First-principles data

We ran B3LYP-D4/C-PCM on the reaction intermediate for In–P bond cleavage by OH⁻ in the InP cluster model In(OH)₂(H₂O)-PH₂ in aqueous solution (no further explicit waters, etchant at 1 mol/L, hydrolysis; at this point: with the bond broken and no new group other than water on the metal) and found that its In–P distance to the leaving group is 4.016 Å. When the reaction HCl* → Cl* + H* on Ni-terminated δ-Ni2Si(100) (axes b < a < c) precovered with 3.8 SiCl per nm² (surface cell area 1.05 nm²) is calculated with RPBE//rev-vdW-DF2 (remark: the clean surface's value is doubtful), the change in apparent activation energy relative to the clean surface, both measured from the gas phase is 0.03 eV. We ran HSE06-D3(BJ)//r2SCAN+rVV10 on the ligand transfer F* + B(CH3)3 → CH3* + BF(CH3)2, which hands CH3 to a top Zn atom (originally bonded to 5 F) on ZnF₂(110) (1.65 nm² surface cell) (remark: r2SCAN+rVV10 missed its lab check on barriers) and found that its intrinsic barrier from the adsorbed state is 1.03 eV, its energy of the TS referenced to the separated reactants is 0.33 eV, its reverse barrier from the adsorbed products is 0.44 eV and its overall barrier height with desorption, max(E_j − E_i) for state j after state i is 1.32 eV. We ran ωB97M-V//ωB97X-D3(BJ) on the gas-phase DEA channel ScCl₃(thf) + e⁻ → ScCl₃⁻ + THF (thf: tetrahydrofuran) (remark: not checked against measurements) and found that its 0 K thermochemical limit for the reaction is -0.25 eV. When gaseous CF3SO3H (name: trifluoromethanesulfonic acid) is calculated with G0W0@ωB97X-D3(BJ)//ωB97X-D3(BJ) (remark: not checked against measurements), the ionization energy of occupied level 12, counted from the highest, degenerate levels grouped is 21.4 eV, the ionization energy of occupied level 13, counted from the highest, degenerate levels grouped is 21.7 eV, the ionization energy of occupied level 14, counted from the highest, degenerate levels grouped is 23.2 eV, the ionization energy of occupied level 15, counted from the highest, degenerate levels grouped is 25.4 eV, the ionization energy of occupied level 16, counted from the highest, degenerate levels grouped is 32.9 eV and the ionization energy of occupied level 17, counted from the highest, degenerate levels grouped is 33.8 eV. We ran r2SCAN on HSE06 geometries on Pd on Si's site in 4H-SiC (space group P63mc) (4H polytype, charge +1, spin 1/2, on the hexagonal site of Si, about C3v symmetry, nucleus: Si with 4 C at 1.88 to 1.89 Å, 4.63 Å from the atom with the most spin, mean of 3 alike) and found that its spin-up minus spin-down electron count in the atom's Voronoi cell is 0.004 electrons. When Hf at the Σ17(410)[001] STGB in fcc Cu (ground-state solute position, one solute per 0.79 nm² of boundary) is calculated with r2SCAN, the distance from the Hf solute to the nearest Cu atom is 2.70 Å, the QTAIM charge of the Hf solute is 1.70 e and the Voronoi cell volume of the Hf solute is 15.5 Å^3. We ran PBEsol on amorphous Ti45W30N25 (melt-quenched) (remark: its elements have begun to separate, so it may depend on the cell's size; a learned potential made the glass) and found that its closest N···N contact is 2.45 Å, its shortest d(N–W) is 1.94 Å, its shortest d(N–Ti) is 1.86 Å, its closest W···W contact is 2.42 Å, its shortest d(W–Ti) is 2.44 Å and its closest Ti···Ti contact is 2.49 Å. We ran PBEsol ΔSCF on r2SCAN geometries on La on Hf's site next to a vacancy of O in HfSiO4 (space group I41/amd) (charge -1, atom: Hf with 7 O at 2.07 to 2.26 Å, 2.3 Å from the defect) (remark: such values missed their lab check, which had only other elements; the frozen core may make Hf's shifts 10 to 20% too large) and found that its Hf 4f core-level binding energy shift from the defect-free crystal is -0.63 eV. When interstitial C at the coincidence interface of NiAl(110) with O-terminated α-quartz SiO2(0001) (one solute atom per 1.74 nm², matched at 15:8 surface cells, rotated by 30°, SiO2 strained by 2.9% and 0.8%) is calculated with r2SCAN (remark: this method missed its lab check; an idealized interface, with no sites tried inside the SiO2; the partner has distorted; the fracture surfaces are metastable; the conductor would break within itself first; the bare oxygen-rich face may have a lower form), the Rice-Wang embrittlement energy per solute atom, signed negative for embrittlers and positive for cohesion enhancers, solute ending up on the NiAl fracture surface is -0.36 eV. We ran r2SCAN+rVV10 on 2H-MoTe₂ (space group P63/mmc) with O replacing 1% of the Te atoms (2.6×10²⁰ cm⁻³) (bulk layered material, dopants in the neutral charge state, periodically repeated, pristine-host r2SCAN+rVV10 cell parameters, 3m point symmetry at the dopant site) (remark: not checked against measurements) and found that its mean nearest-neighbour distance of oxygen is 2.067 Å, its shift of O away from its nominal lattice site is 0.91 Å and its mean undoped-host bond length at the substitution site is 2.722 Å. We ran r2SCAN on NbC (space group Fm-3m) (in tension along [110], other stresses relaxed) (remark: not checked against measurements; approximate; only a few wavevectors were tested) and found that its true stress at the onset of the first instability (soft phonon mode) is 32.9 GPa and its nominal tensile strain at the onset of instability is 8.5 %.